Calculated properties

At the ωB97M-V//ωB97X-D3(BJ) level, gaseous Zn(OMe)2 (name: dimethoxozinc) shows an E(cation, optimized) − E(cation, neutral geometry) of -0.34 eV.
According to rev-vdW-DF2, SiCl adsorbed on Si-terminated C54-TiSi2(111) precovered with 17.6 Si per nm² (1.36 nm² cell) (remark: the surface itself rearranges; the layer rearranges into a lower form than its reference; an adsorbed state may be short-lived; the layer has a lower arrangement that the search missed; the search may have missed a lower arrangement of the layer) has a nearest-neighbor distance from adsorbate Si to surface Si of 2.35 Å and an internal Si-Cl bond length of the adsorbate of 2.10 Å.